Within B3LYP-D4/C-PCM, the fourth transition state in the aqueous cleavage of the Si-O bond of SiF3-OSiH3 (a cluster model of SiO2) by water (helped by acetic acid) (3 further explicit waters, etchant at 1 mol/L, associative path; at this point: Si-O breaks) is found to have a Si–O_LG distance (LG: leaving group) of 3.024 Å and an imag. freq. (abs. value) of 53 1/cm.
isolated Nb atom on defective free-standing ML 1T-HfSe2 (one V_Se, upper Se sublayer) was studied in rev-vdW-DF2 on r²SCAN+rVV10 geometries (remark: the same calculation in r2SCAN+rVV10 missed its lab check; may not be converged), where its ETS for penetration vs. adatom on the pristine sheet equals 1.58 eV.
Within DFT-r2SCAN, the (H_i + Bi_Ge) complex in diamond-cubic Ge (at the measured lattice, charge 0, C3v symmetry, local vibrational mode: the 2nd highest of 2, a bend or wag of H across its bond to Ge, 2-fold degenerate) (remark: the cell may be too small) is found to have a fraction of the mode's kinetic energy localized on the defect's H atom of 0.99.
Within B2GP-PLYP-D3(BJ)//ωB97X-D3(BJ), the gas-phase dissociative electron attachment e⁻ + Ti(OMe)4(SMe2) → Ti(OMe)3(SMe2) + OCH3⁻ (remark: not checked against measurements) is found to have a 0 K thermochemical threshold energy of 2.62 eV.
the loss of one H atom from adsorbed CH3CH(CH3)OH to the Ru(0001) surface, leaving CH3CH(CH2)OH* and H*, at a C2H5 precoverage of 4.9 per nm² (slab area 1.02 × 10⁻¹⁴ cm² per cell) was studied in harmonic transition-state theory on RPBE//rev-vdW-DF2 (remark: the layer has a lower arrangement that the search missed; the search may have missed a lower arrangement of the layer; any barrier to entering the layer is left out; may be too fast, as any rise to the separated fragments isn't counted), where its decadic logarithm of the reactive sticking coefficient at 300 °C in the absence of blocking by the layer equals -21.7.
The (Na_i + Hf_Si) complex in low quartz (SiO2) (charge 0, spin 1/2, about C1 symmetry, nucleus: O with 1 Si at 1.59 Å, 1 Hf at 2.03 Å and 1 Na at 2.25 Å, 2.03 Å from the atom with the most spin) was studied in PBEsol on HSE06 geometries (remark: this charge is never the stable one), where its ¹⁷O Fermi contact term equals -26.2 MHz, its ¹⁷O anisotropic hfi parameter (A∥ − a)/2 equals -2.91 MHz, its ¹⁷O quadrupole coupling constant equals -2.61 MHz and its Voronoi atomic spin population ρ equals 0.061 electrons.
A Zn_Ga center in wurtzite GaN (P6_3mc) was studied in DD-RSH-CAM, where its d_min(Zn–N), q = +1 equals 1.93 Å and its Δr(Zn) from the lattice site, q = +1 equals 0.17 Å.
The reaction Cl* + H* → HCl(g) (recombinative desorption) at two bonded surface atoms (Ga-Cl and As-H) on otherwise clean GaAs(111)A-2×2 (1.66 nm² cell) was studied in r²SCAN+rVV10, where its R(Cl-H) in the transition-state geometry, new bond equals 1.65 Å, its transition-state interatomic distance of the As–H bond broken in the reaction equals 1.74 Å, its transition-state interatomic distance of the Ga–Cl bond broken in the reaction equals 2.48 Å and its lower bound on the imaginary frequency of the transition state equals 635 1/cm.
a vacant O site near the boundary between HfO2/SiO2 and a Si0.75Ge0.25(001) layer constrained to the in-plane Si lattice constant (1.2 Å into the amorphous SiO2 from interface 1, the upper (001) face of Si0.75Ge0.25 against SiO2, total charge 0, reaction: Si-Si + HF → Si-F + H-Si) was studied in r²SCAN+rVV10 (remark: one path at one site in one model; may include a change elsewhere in the stack; not checked against measurements), where its EIS relative to neutral site + HF(g) equals -0.45 eV, its energy of the transition state with respect to the neutral site plus free HF equals 0.48 eV and its final-state energy relative to the isolated neutral site and gas-phase HF equals -2.73 eV.
Within r²SCAN+rVV10, the polar Pca2₁ phase of HfO2 with 6.25 cat.% Gd and compensating vacancies on 1.56% of O sites (ε = -1% (biaxial), (001) film, Hf30Gd2O63 SQS supercell, uniform P reversal along the tetragonal-mediated path) (remark: not checked against measurements; the tetragonal structure is distorted) is found to have an energy barrier for polarization reversal of 73.9 meV per formula unit, an E_reversed − E_initial (dopants fixed in place) of 25.6 meV per formula unit and a Psp (half the switching charge along c) of 51.7 μC cm⁻².
An O atom (bonded to 3 In; 2.95 Å from the defect) at interstitial H (charge -1; as H on metal; nearest metals In at 1.9 Å, In at 1.9 Å, In at 2.3 Å, In at 3.0 Å and Zn at 3.6 Å) in a-InZnO (In:Zn = 5:1) was studied in DFT-r2SCAN (remark: such values missed their lab check; a learned potential made the glass; usually not the lowest form at this charge), where its electric quadrupole coupling constant C_Q of the O-17 nucleus equals 4.58 MHz and its ηQ equals 0.15.
An O atom (neighbours Ga at 1.84 Å (which has 4 O), Ga at 1.93 Å (6 O), Ga at 1.93 Å (5 O); 3.26 Å from the defect) at an O vacancy (charge 0; the missing O was bonded to 1 In and 3 Ga; nearest metals Ga at 1.3 Å, In at 2.2 Å, Ga at 2.4 Å, Ga at 3.0 Å and In at 3.5 Å) in a-InGaO (In:Ga = 1:5) (1 eV broadening applied, energy calibrant: measured ZnO peak) was studied in LAK with a full core hole on r²SCAN geometries (remark: such values missed their lab check; a learned potential made the glass), where its photon energy at which the O K-edge absorption cross section first reaches 0.25 Mb equals 532.57 eV, its center of mass of the O K-edge XAS spectrum between 528 and 548 eV equals 538.96 eV, its location of the 1st of 3 maxima in the O K-edge absorption cross-section equals 534.9 eV, its O K-edge photoabsorption peak location (no. 2 of 3) equals 536.6 eV and its E_peak (O K-edge absorption, peak 3 of 3) equals 542.3 eV.